Calculated properties

| compound | case | functional | remark | result |
|---|---|---|---|---|
| gaseous Zn(OSiMe3)2⁻ | doublet, anion of: bis(trimethylsiloxo)zinc | ωB97X-D3(BJ) | - | ZPE correction 6.251 eV |
| gaseous B(NCO)3⁻ | doublet, anion of: tris(isocyanato)borane | ωB97X-D3(BJ) | - | ZPE correction 1.176 eV |
| gaseous Rh(Me-amd)(CO)⁻ | doublet, anion of: carbonyl(N,N'-dimethylacetamidinato)rhodium | ωB97X-D3(BJ) | - | ZPE correction 3.743 eV |
| gaseous GeFI3⁺ | doublet, cation of: fluorotriiodogermane | ωB97X-D3(BJ) | - | ZPE correction 0.130 eV; lowest normal-mode frequency (harmonic) 57 cm⁻¹; highest normal-mode frequency (harmonic) 768 cm⁻¹ |
| gaseous MoCl2(NCMe)2⁻ | quartet, anion of: bis(acetonitrile)dichloromolybdenum | ωB97X-D3(BJ) | a ground state's spin is unsure; the ion is at best metastable | ZPE correction 2.576 eV |
| gaseous TaO(OMe)3 | name: trimethoxooxotantalum | ωB97X-D3(BJ) | - | ZPE correction 3.509 eV |
| gaseous SnH2Br2⁻ | doublet, anion of: dibromodihydridotin | ωB97X-D3(BJ) | - | ZPE correction 0.379 eV; lowest normal-mode frequency (harmonic) 58 cm⁻¹; highest normal-mode frequency (harmonic) 1850 cm⁻¹ |
| gaseous BrCl⁻ | doublet, anion of: bromine monochloride | ωB97X-D3(BJ) | - | ZPE correction 0.013 eV; harmonic vibrational frequency 212 cm⁻¹ |
| gaseous Al(Me-amd)⁻ | doublet, anion of: (N,N'-dimethylacetamidinato)aluminium | ωB97X-D3(BJ) | the ion is at best metastable | ZPE correction 3.499 eV |
| gaseous AlF | name: aluminium monofluoride | ωB97X-D3(BJ) | - | ZPE correction 0.049 eV; harmonic vibrational frequency 785 cm⁻¹ |
| gaseous SbO(OH) | name: hydroxooxoantimony | ωB97X-D3(BJ) | - | ZPE correction 0.434 eV |
| gaseous Si(NC4H8) | name: (pyrrolidino)silicon | ωB97X-D3(BJ) | - | ZPE correction 3.287 eV |
| gaseous Ti(O)H2⁺ | doublet, rearranged, cation of: dihydridooxotitanium | ωB97X-D3(BJ) | - | ZPE correction 0.483 eV |
| gaseous GeH(NH2)3 | name: triaminogermane | ωB97X-D3(BJ) | - | ZPE correction 2.354 eV |
| gaseous HfCp(NH2)3 | name: triamido(cyclopentadienyl)hafnium | ωB97X-D3(BJ) | - | ZPE correction 4.330 eV |
| gaseous TeMe | name: methyltellurium | ωB97X-D3(BJ) | - | ZPE correction 0.958 eV; lowest normal-mode frequency (harmonic) 512 cm⁻¹; highest normal-mode frequency (harmonic) 3180 cm⁻¹ |
| gaseous YOF⁻ | doublet, anion of: fluorooxoyttrium | ωB97X-D3(BJ) | - | ZPE correction 0.089 eV |
| gaseous Ru(OAc) | name: (acetato)ruthenium | ωB97X-D3(BJ) | - | ZPE correction 1.386 eV; lowest normal-mode frequency (harmonic) 47 cm⁻¹; highest normal-mode frequency (harmonic) 3188 cm⁻¹ |
| gaseous ZnEt2(OH2)⁺ | doublet, cation of: aquadiethylzinc | ωB97X-D3(BJ) | - | ZPE correction 4.124 eV |
| gaseous TeOBr | name: bromooxotellurium | ωB97X-D3(BJ) | - | ZPE correction 0.082 eV |
| gaseous MgMe⁺ | singlet, cation of: methylmagnesium | ωB97X-D3(BJ) | - | ZPE correction 0.953 eV; lowest normal-mode frequency (harmonic) 566 cm⁻¹; highest normal-mode frequency (harmonic) 3194 cm⁻¹ |
| gaseous BH2(OtBu)⁺ | doublet, cation of: (tert-butoxy)borane | ωB97X-D3(BJ) | - | ZPE correction 3.867 eV |
| gaseous MnH2⁺ | quintet, rearranged, cation of: manganese dihydride | ωB97X-D3(BJ) | - | ZPE correction 0.343 eV |
| gaseous MnH(CO)3 | name: tricarbonylhydridomanganese | ωB97X-D3(BJ) | a ground state's spin is unsure | ZPE correction 0.833 eV; lowest normal-mode frequency (harmonic) 47 cm⁻¹; highest normal-mode frequency (harmonic) 2203 cm⁻¹ |
| gaseous Si3H8 | name: trisilane | ωB97X-D3(BJ) | - | ZPE correction 1.826 eV |
| gaseous Mo(EtCp)(CO)2(NO) | name: dicarbonyl(ethylcyclopentadienyl)(nitrosyl)molybdenum | ωB97X-D3(BJ) | - | ZPE correction 4.566 eV |
| gaseous TaOI | name: iodooxotantalum | ωB97X-D3(BJ) | a ground state's spin is unsure | ZPE correction 0.086 eV |
| gaseous SeO⁺ | doublet, cation of: selenium monoxide | ωB97X-D3(BJ) | - | ZPE correction 0.072 eV; harmonic vibrational frequency 1163 cm⁻¹ |
| gaseous B(CH2Ph)Cl2 | name: (benzyl)dichloroborane | ωB97X-D3(BJ) | - | ZPE correction 3.457 eV |
| gaseous MgCl(OiPr)⁻ | doublet, anion of: chloro(isopropoxo)magnesium | ωB97X-D3(BJ) | - | ZPE correction 2.680 eV |
| gaseous Mo(CO)4(PH3)⁻ | doublet, anion of: tetracarbonyl(phosphine)molybdenum | ωB97X-D3(BJ) | - | ZPE correction 1.632 eV |
| gaseous GeMe3(SiMe3)⁺ | doublet, cation of: trimethyl(trimethylsilyl)germane | ωB97X-D3(BJ) | - | ZPE correction 6.041 eV |